DFT results

According to HSE06 hybrid DFT, Pb3ZnS3Te [R3m] has a calculated direct gap Eg,dir of 2.197 eV.
At the HISS level, GaAlSb2 [P2/m] shows a calculated direct gap Eg,dir of 0.699 eV.
According to DD-r²SCANH, RbClF [I4/mmm, No. 139] (on the lattice of CsClF) has a calculated direct gap Eg,dir of 7.242 eV.
According to GGA-PBEsol, ZnGa₂STe₂Se [P1, No. 1] (-0.8% biaxial strain in the (100) plane) has a calculated direct gap Eg,dir of 0.986 eV.
At the TPSS level, Ba₂SnPbO₆ [C2/m, No. 12] (+2% uniaxial strain along [100], other dimensions held) shows a calculated direct gap Eg,dir of 0.447 eV.
According to DFT-LDA, InPO4 [Cmmm] (+1.8% shear strain between [010] and [100]) has a calculated direct gap Eg,dir of 1.248 eV.
At the PBE0 level, MgLaAuP₂ [P3m1, No. 156] shows a calculated direct gap Eg,dir of 2.104 eV.
At the HSE06 hybrid DFT level, InGa₂PSb₂ [I-4m2, No. 119] shows a calculated direct gap Eg,dir of 0.553 eV.